cyclo[C(CHCH2)CHCHCHCHCH]* on Mo(110) / rev-vdW-DF2 / ΔZPVE on adsorption: -0.12 eV / Bader net charge Q_ads: -1.38 e / ΔΦ_ads at an area of 1.12 nm² per adsorbate: -0.83 eV / maximum harmonic vibrational wavenumber of the adsorbate: 3069 cm^-1
SiI2 on Si-terminated C54-TiSi2(111) / rev-vdW-DF2 (remark: some starts fell apart, so it may be short-lived) / ΔZPVE on adsorption: 0.03 eV / Bader net charge Q_ads: -0.29 e / ΔΦ_ads at an area of 1.36 nm² per adsorbate: 0.14 eV / maximum harmonic vibrational wavenumber of the adsorbate: 361 cm^-1
MoOBr2 adsorbed on Si-terminated Mo3Si(110) / rev-vdW-DF2 / ΔZPVE on adsorption: 0.03 eV / Bader net charge Q_ads: -1.58 e / ΔΦ_ads at an area of 1.35 nm² per adsorbate: 0.34 eV / maximum harmonic vibrational wavenumber of the adsorbate: 523 cm^-1
Ru(10-11) with adsorbed C2H2 / rev-vdW-DF2 / ΔZPVE on adsorption: 0.05 eV / Bader net charge Q_ads: -0.66 e / ΔΦ_ads at an area of 0.93 nm² per adsorbate: -0.43 eV / maximum harmonic vibrational wavenumber of the adsorbate: 2986 cm^-1
Si2Cl6 adsorbate on the Si/Ti-terminated Ti5Si3(0001) facet / rev-vdW-DF2 (remark: the program warned about an electronic state; some starts fell apart, so it may be short-lived) / ΔZPVE on adsorption: 0.01 eV / Bader net charge Q_ads: -0.31 e / ΔΦ_ads at an area of 1.44 nm² per adsorbate: -0.38 eV / maximum harmonic vibrational wavenumber of the adsorbate: 570 cm^-1
W(110) with adsorbed SiF2(CH3)2 / rev-vdW-DF2 / ΔZPVE on adsorption: 0 eV / Bader net charge Q_ads: -0.08 e / ΔΦ_ads at an area of 1.14 nm² per adsorbate: -0.46 eV / maximum harmonic vibrational wavenumber of the adsorbate: 3025 cm^-1
Zn(Me-amd)(C2H5) adsorbed on Ni(111), Me-amd: N,N'-dimethylacetamidinate / rev-vdW-DF2 (remark: some starts fell apart, so it may be short-lived) / ΔZPVE on adsorption: 0.01 eV / Bader net charge Q_ads: -0.31 e / ΔΦ_ads at an area of 0.85 nm² per adsorbate: -1.22 eV / maximum harmonic vibrational wavenumber of the adsorbate: 3026 cm^-1
CH3CHCHN(CH3)CH3 adsorbate on the Ni/Si-terminated NiSi(111) facet / rev-vdW-DF2 / ΔZPVE on adsorption: 0.08 eV / Bader net charge Q_ads: -1.24 e / ΔΦ_ads at an area of 1.16 nm² per adsorbate: -1.20 eV / maximum harmonic vibrational wavenumber of the adsorbate: 3044 cm^-1
RuO4 adsorbed on Ru/Si-terminated CsCl-type RuSi(110) / rev-vdW-DF2 / ΔZPVE on adsorption: 0.01 eV / Bader net charge Q_ads: -3.76 e / ΔΦ_ads at an area of 0.97 nm² per adsorbate: 0.80 eV / maximum harmonic vibrational wavenumber of the adsorbate: 626 cm^-1
Ir(hfac)(CO)2 adsorbed on Ir(111), hfac: hexafluoroacetylacetonate / rev-vdW-DF2 / ΔZPVE on adsorption: -0.08 eV / Bader net charge Q_ads: -0.62 e / ΔΦ_ads at an area of 1.61 nm² per adsorbate: 0.28 eV / maximum harmonic vibrational wavenumber of the adsorbate: 3047 cm^-1
AlH2(iPr-amd) adsorbed on Cu(111), iPr-amd: N,N'-diisopropylacetamidinate / rev-vdW-DF2 (remark: some starts fell apart, so it may be short-lived) / ΔZPVE on adsorption: 0 eV / Bader net charge Q_ads: 0.37 e / ΔΦ_ads at an area of 1.41 nm² per adsorbate: -1.29 eV / maximum harmonic vibrational wavenumber of the adsorbate: 3079 cm^-1
MoF5 adsorbed on the Si-terminated (10-11) surface of hexagonal MoSi2 / rev-vdW-DF2 (remark: the surface itself rearranges) / ΔZPVE on adsorption: 0.02 eV / Bader net charge Q_ads: -2.23 e / ΔΦ_ads at an area of 1.07 nm² per adsorbate: 0.43 eV / maximum harmonic vibrational wavenumber of the adsorbate: 622 cm^-1
CO adsorbed on the (111) facet of NiSi2 with Si as the terminating layer / rev-vdW-DF2 / ΔZPVE on adsorption: 0.05 eV / Bader net charge Q_ads: -0.50 e / ΔΦ_ads at an area of 1.15 nm² per adsorbate: -0.01 eV / maximum harmonic vibrational wavenumber of the adsorbate: 1951 cm^-1
C2H2 adsorbed on Al/Sc-terminated Al3Sc(111) / rev-vdW-DF2 / ΔZPVE on adsorption: 0.07 eV / Bader net charge Q_ads: -1.63 e / ΔΦ_ads at an area of 1.16 nm² per adsorbate: -0.11 eV / maximum harmonic vibrational wavenumber of the adsorbate: 2973 cm^-1
Rh(211) with adsorbed CH3CHCH2 / rev-vdW-DF2 / ΔZPVE on adsorption: 0.01 eV / Bader net charge Q_ads: -0.08 e / ΔΦ_ads at an area of 1.07 nm² per adsorbate: -0.52 eV / maximum harmonic vibrational wavenumber of the adsorbate: 3063 cm^-1
Al(CH3)2Cl adsorbate on the Al/Rh-terminated RhAl(110) facet / rev-vdW-DF2 / ΔZPVE on adsorption: 0.03 eV / Bader net charge Q_ads: 0.17 e / ΔΦ_ads at an area of 1.01 nm² per adsorbate: -0.12 eV / maximum harmonic vibrational wavenumber of the adsorbate: 3015 cm^-1